Simulation summary

At the r2SCAN ΔSCF level, Cl on C's site next to Ga on Si's site in 4H-SiC [P63mc] (4H polytype, charge +2, on the C site with 4 Si at 1.89 Å and the Si site with 4 C at 1.89 to 1.90 Å, atom: Cl with 3 Si at 2.25 to 2.32 Å and 1 Ga at 2.37 Å, part of the defect) (remark: such values missed their lab check, which had only other elements) shows a core-level Cl 2p binding-energy shift (relative to Cl on C's site at charge +3) of -0.55 eV, an initial-state part of the Cl 2p shift (relative to Cl on C's site at charge +3) of -0.60 eV and a final-state (screening) part of the Cl 2p shift (relative to Cl on C's site at charge +3) of 0.05 eV. According to r2SCAN ΔSCF, a Cl-for-Se substitution adjacent to a Ta-for-W substitution in 2H-WSe2 (2H polytype, at the measured lattice, charge 0, atom: Cl with 2 W at 2.47 Å and 1 Ta at 2.50 Å, part of the defect) (remark: such values missed their lab check, which had only other elements) has a core-level Cl 2p binding-energy shift (relative to Cl on Se's site at charge +1) of -0.51 eV, an initial-state part of the Cl 2p shift (relative to Cl on Se's site at charge +1) of -0.58 eV and a final-state (screening) part of the Cl 2p shift (relative to Cl on Se's site at charge +1) of 0.07 eV. According to HSE06 ΔSCF on r2SCAN geometries, a Cl-for-O substitution adjacent to a Mg-for-Al substitution in sapphire (Al2O3) (charge 0, atom: Cl with 3 Al at 2.12 to 2.24 Å, 1 Mg at 2.29 Å and 5 O at 2.70 to 2.71 Å, part of the defect) (remark: such values missed their lab check, which had only other elements) has a core-level Cl 2p binding-energy shift (relative to Cl on O's site at charge +1) of -0.67 eV.